Computed values

* gas-phase electron-impact dissociative ionization Mo(C4H6)(CO)3 + e⁻ → CO⁺ + Mo(C4H6)(CO)2 + 2e⁻, ligand: butadiene: PBE0-D3(BJ)//ωB97X-D3(BJ) (remark: not checked against measurements) thermochemical threshold energy at 0 K 15.97 eV
* a-HfO2/a-Al2O3 stack, O atom (bonded to 1 Al at 1.78 Å and 3 Hf at 2.02 to 2.76 Å; 2.2 Å from the defect's centre; 0.5 Å into the amorphous HfO2 from the interface) at an O vacancy (charge 0; 1.7 Å into the amorphous HfO2 from the interface) in a stack: PBEsol ΔSCF on HSE06 geometries (remark: atoms' shifts narrowly missed their lab check; one small model of the interface) core-level O 1s binding-energy shift (relative to the same atom without the defect) 0.01 eV, initial-state part of the O 1s shift (relative to the same atom without the defect) 0.14 eV, final-state (screening) part of the O 1s shift (relative to the same atom without the defect) -0.13 eV
* gaseous Pt(O2CH)2, name: bis(formato)platinum: ωB97X-D3(BJ) zero-point energy 1.350 eV
* H-transfer step from adsorbed HCOOH to the W(110) surface, HCOOH* → COOH* + H*: r2SCAN+rVV10//rev-vdW-DF2 (remark: not checked against measurements) reaction energy (each species adsorbed separately) -0.53 eV
* an O vacancy with added NH near the interface of amorphous SiO2 on amorphous InGaZnO4, 0.8 Å into the amorphous InGaZnO4 from interface 1: hybrid DFT (HSE06) (remark: one site in one model; this method missed its lab check) isotropic N-14 hyperfine coupling of the atom with the most spin (charge state +1) 31.7 MHz
* face-centered cubic Ir, substitutional cobalt impurity next to the vacancy, most stable configuration on the diffusion path: DFT (r2SCAN) (remark: the same calculation in PBEsol missed its lab check) lowest principal value of the elastic dipole (positive if it expands the crystal) -17.9 eV, middle principal value of the elastic dipole (positive if it expands the crystal) -17.5 eV, highest principal value of the elastic dipole (positive if it expands the crystal) -16.9 eV
* β-Si3N4(0001) with 6.0 NH2 and 6.0 NH per nm², Cl atom (bonded to Si; one of 2 alike) of intact adsorbed SiCl2, coverage 0.67 per nm²: r2SCAN on r2SCAN+rVV10 geometries (remark: at best metastable, as a reacted form is lower) Bader charge of Cl (ground state) -0.79 e, Bader charge of Cl (with the core hole, counting its charge) -0.01 e, adsorbate's gain of Bader electrons with the core hole (which overstates the charge transfer) 0.13, range of the initial-state Cl 2p3/2 shifts over the like atoms (highest less lowest) 0.11 eV
* gas-phase dissociative electron attachment e⁻ + AlMe2(SH) → AlMe(SH)⁻ + CH3: CCSD(T)//ωB97X-D3(BJ) (remark: not checked against measurements) thermochemical threshold energy at 0 K 2.03 eV
* amorphous mixed oxide of indium, gallium and zinc in the atomic proportions 1:2:1, O atom (of a hydroxyl; neighbours In at 2.21 Å (which has 6 O), In at 2.25 Å (5 O); H at 0.977 Å; 0.98 Å from the defect) at interstitial H (charge +1; as a hydroxyl; nearest metals Ga at 2.4 Å, In at 2.6 Å, In at 2.7 Å, In at 2.9 Å and In at 3.0 Å): r2SCAN with half a core hole (remark: such values missed their lab check; a learned potential made the glass) shift of the onset of the O K-edge absorption (relative to the same atom without the defect) 1.45 eV, shift of the centroid of the O K-edge absorption (relative to the same atom without the defect) 1.39 eV
* BaPtSi (space group P213), r2SCAN structure: LAK mean Fermi velocity 5.40 ×10⁵ m/s
* gas-phase dissociative ionization e⁻ + Ir(iPr-amd)(CO)2 → Ir(iPr-amd)(CO)⁺ + CO + 2 e⁻, iPr-amd: N,N'-diisopropylacetamidinato: PBE0-D3(BJ)//ωB97X-D3(BJ) (remark: not checked against measurements) thermochemical threshold energy at 0 K 9.55 eV
* the gas-phase dissociative electron attachment e⁻ + InH2(OSiMe3) → InH2⁻ + OSiMe3: B2GP-PLYP-D3(BJ)//ωB97X-D3(BJ) (remark: not checked against measurements) thermochemical threshold energy at 0 K 2.92 eV
* dissociative electron attachment to gas-phase C2F5Br yielding C2F5⁻ + Br, parent molecule: bromopentafluoroethane: CCSD(T)//ωB97X-D3(BJ) (remark: not checked against measurements) thermochemical threshold energy at 0 K 1.00 eV
* electron-impact fragmentation of SiF2I gas into the cation SiF2⁺ and the atomic anion I⁻: PBE0-D3(BJ)//ωB97X-D3(BJ) (remark: not checked against measurements) thermochemical threshold energy at 0 K 9.03 eV
* Sb-doped Si3Ge (P-4m2, 6.25% of Ge sites substituted, 7.5×10²⁰ cm⁻³), ordered alloy phase, periodic dopants in the neutral charge state, undoped r2SCAN lattice vectors, spin-orbit effects omitted: LAK on r2SCAN geometries (remark: not checked against measurements) Fermi level above the conduction band edge (undoped host with as many electrons in rigid bands) 0.365 eV, density of states at the Fermi level (undoped host with as many electrons in rigid bands) 4.4e+21 per eV per cm³
* the reaction CH3CH(CH3)NC(CH3)NC(CH2)CH3* → CH3CH(CH3)NC(CH3)NC(CH)CH3* + H* on Al/Ni-terminated NiAl(110): harmonic transition-state theory on RPBE//rev-vdW-DF2 log10 of the forward rate constant in s⁻¹ (200 °C) 5.9, log10 of the forward rate constant in s⁻¹ (300 °C) 7.3, log10 of the forward rate constant in s⁻¹ (400 °C) 8.3, log10 of the backward rate constant in s⁻¹ (300 °C, per site at unit coverages) 6.2
* O vacancy close to the interface of a HfO2/SiO2 gate stack on Si0.75Ge0.25(001) biaxially strained to match Si, 0.7 Å into the amorphous SiO2 from interface 1, the upper (001) face of Si0.75Ge0.25 against SiO2, total charge 0, reaction: Si-Si + H2 → Si-H + H-Si: r2SCAN + harmonic transition-state theory (remark: one path at one site in one model; the reactants have a lower arrangement; only H's modes are counted; no tunnelling; not checked against measurements) kinetic isotope effect on the forward rate, hydrogen over deuterium (at 125 °C) 2.6, kinetic isotope effect on the forward rate, hydrogen over deuterium (at 400 °C) 2.2
* abstraction reaction AlF3 + H → AlF2 + HF in the gas phase: transition-state theory with Eckart tunneling on PW6B95-D3(BJ)//ωB97X-D3(BJ) log10 of the rate constant in cm³ molecule⁻¹ s⁻¹ (100 °C, high-pressure limit) -20.6, log10 of the rate constant in cm³ molecule⁻¹ s⁻¹ (200 °C, high-pressure limit) -18.4, log10 of the rate constant in cm³ molecule⁻¹ s⁻¹ (300 °C, high-pressure limit) -16.9, log10 of the rate constant in cm³ molecule⁻¹ s⁻¹ (400 °C, high-pressure limit) -15.9
* gas-phase DEA reaction RuOF2 + e⁻ → RuOF + F⁻: r2SCAN-D4//ωB97X-D3(BJ) (remark: not checked against measurements; a ground state's spin is unsure) thermochemical threshold energy at 0 K 1.26 eV
* solid Ga(C7H9N)Cl3 (C7H9N has SMILES Cc1cncc(C)c1), 2 formula units per primitive cell of the P-1 molecular crystal: r2SCAN-D4//rev-vdW-DF2 (remark: the same calculation in rev-vdW-DF2 missed its lab check on differences between like compounds) static sublimation energy (no vibrations) 118.6 kJ/mol, sublimation enthalpy at 298 K 111.7 kJ/mol, D4 dispersion part of the static sublimation energy 55.7 kJ/mol
* interstitial O2 in amorphous In-Zn-O (In:Zn = 1:3), at a site beside a void where it rests at charge 0 as a triplet O2 molecule, with O bonded to Zn at 2.23 Å, and O bonded to In at 2.48 Å: hybrid DFT (HSE06) (remark: a learned potential made the glass; not checked against measurements, and a related check on crystals missed; one site in one model) transition level below conduction band (0/-2) 0.68 eV, transition level below conduction band (0/-1) 1.20 eV, transition level below conduction band (-1/-2) 0.16 eV
* SiO2(101) surface (α-cristobalite) bearing 4.9 OH/nm² as single silanols, reaction O-H* + Y(MeCp)3 → O-Y(MeCp)2* + MeCpH (first ligand exchange), 1.63 nm² surface cell: r2SCAN+rVV10 (remark: not checked against measurements) adsorption energy before reaction (negative if bound) -1.41 eV, reaction energy (from the separated reactants to the separated products) -0.80 eV, reaction energy (from the separated reactants to the separated products, at the best site found) -1.14 eV, reaction energy (from the separated reactants to the adsorbed products, before desorption) -1.58 eV, desorption energy of the gaseous product 0.78 eV
* gas-phase reaction LaCp3(thf) → LaCp3 + THF, thf: tetrahydrofuran: a collision-limit estimate on PBE0-D3(BJ) (remark: not checked against measurements) log10 of an upper bound on the high-pressure rate constant in s⁻¹ (200 °C) 10.8, log10 of an upper bound on the high-pressure rate constant in s⁻¹ (300 °C) 12.2, log10 of an upper bound on the high-pressure rate constant in s⁻¹ (400 °C) 13.1
* As2Se3 (space group #12), germanium-for-selenium substitution, 4i Wyckoff site, 3 As neighbours, mean distance 2.64 Å: DD-RSH-CAM (remark: a further charge may be stable; a lower state may be missing; this method missed its lab check) highest stable charge 0.00 e, lowest stable charge -2 e